Calculated properties

Formula & Symmetry & Case & experiment & Functional & Remark & Static dielectric constant ε$_0$ \\
\hline
AlGa$_4$P$_4$As & Imm2, orthorhombic & +1.6% biaxial strain in the (010) plane & - & DFT (PBEsol) & doubtful & 13 \\
BAl$_2$N$_3$ & Cc, monoclinic & +2% biaxial strain in the (100) plane & - & r2SCAN meta-GGA & - & 10 \\
AuGaSe2 & P42/m & - & - & r2SCAN meta-GGA & - & 6 \\
Ga5N3O3 & Pmm2 & - & - & r2SCAN meta-GGA & - & 9 \\
LT-zirconium(IV) molybdate & - & +1.6% biaxial strain in the (001) plane, other dimensions held & - & DFT (PBEsol) & - & 13 \\
SnRb$_2$Cl$_4$Br$_2$ & I4/mmm, tetragonal & - & - & r2SCAN meta-GGA & - & 7 \\
yttrium(III) oxide & Pbcn, orthorhombic & at 10 GPa & Y2O3 (Ia-3): static permittivity 15 (gate dielectric) & r2SCAN meta-GGA & - & 17 \\
Al$_3$GaSb$_4$ & Pmm2, orthorhombic & - & - & r2SCAN+D4 & - & 12 \\
Lu2BiPO6 & R3m & - & - & DFT (PBEsol) & - & 10 \\
MgSc2ZrN4 & I-42m & - & - & DFT (PBEsol) & - & 12 \\
Mg$_2$Sr$_3$BaP$_4$ & Cm, monoclinic & - & - & DFT (PBEsol) & - & 16 \\
Hf$_2$La$_2$O$_5$Se$_2$ & I4/mmm, tetragonal & - & - & r2SCAN meta-GGA & - & 15 \\
Ta$_2$YScO$_8$ & P2, monoclinic & - & - & DFT (PBEsol) & - & 24 \\
Au$_2$KRbC$_4$ & I4/mmm, tetragonal & - & - & DFT (PBEsol) & - & 9 \\
Ba2CdF6 & P-3m1 & on the lattice of Ba2MgF6 & - & DFT (PBEsol) & - & 14 \\
VNa$_3$S$_2$Se$_2$ & Cmm2, orthorhombic & - & - & r2SCAN+D3(BJ)-ATM & - & 3 \\
ZnHgBeS$_3$ & Imm2, orthorhombic & -1.5% biaxial strain in the (100) plane & - & r2SCAN meta-GGA & - & 14 \\
AuRb$_3$KICl$_2$ & Pm, monoclinic & - & - & r2SCAN meta-GGA & - & 5 \\
CuLiNaPS$_4$ & I-4, tetragonal & -1.6% biaxial strain in the (001) plane & - & r2SCAN meta-GGA & - & 8 \\
hafnium dioxide & Pmn2$_1$, orthorhombic & +1.12% shear strain between [100] and [010] & unstrained HfO2 (phase not stated): static permittivity 25 (298 K) & r2SCAN meta-GGA & - & 21 \\
Cs2K2OAt2 & I4/mmm & - & - & SG4 & doubtful & 8 \\
ZnCd$_2$BeS$_4$ & R3m, rhombohedral & -1.2% uniaxial strain along [11-20] & - & DFT (PBEsol) & - & 10 \\
MgCdZnMoO6 & R3 & - & - & DFT (PBEsol) & - & 26 \\
NaKCsH$_2$F & I4mm, tetragonal & - & - & DFT (PBEsol) & - & 15 \\